Compound	System	Functional	Remark	Result
Pbcn GeO$_2$ (001) slab model (α-PbO$_2$ prototype, 4 cation layers, no substrate)	indices based on a 4.3 × 5.3 × 4.8 Å unit cell, bare surfaces	r2SCAN+rVV10	this method missed its lab check	relative change in interlayer spacing from the bulk value for cation layers 1 and 2 (layer 1 at the surface, mean of the two faces) 0.6 %; relative change in interlayer spacing from the bulk value for cation layers 2 and 3 (layer 1 at the surface, mean of the two faces) 1.0 %
a free-standing (0001) film of 6 cation layers cut from wurtzite (P63mc) GaN	2×2 cell, with 1 × (F⁻ added on the positive face and H⁺ added on the negative face) per 35 Å² cell	r2SCAN+rVV10	not checked against measurements; the relaxation didn't fully converge; without spin, though a triplet is lower in r2SCAN+rVV10; it may have no barrier to the lower form; only metastable	relative change in interlayer spacing from the bulk value for cation layers 1 and 2 (layer 1 at the positive face of the polarisation) -1.1 %; relative change in interlayer spacing from the bulk value for cation layers 2 and 3 (layer 1 at the positive face of the polarisation) -0.3 %; relative change in interlayer spacing from the bulk value for cation layers 3 and 4 (layer 1 at the positive face of the polarisation) -0.5 %; relative change in interlayer spacing from the bulk value for cation layers 4 and 5 (layer 1 at the positive face of the polarisation) -0.4 %; relative change in interlayer spacing from the bulk value for cation layers 5 and 6 (layer 1 at the positive face of the polarisation) 0.0 %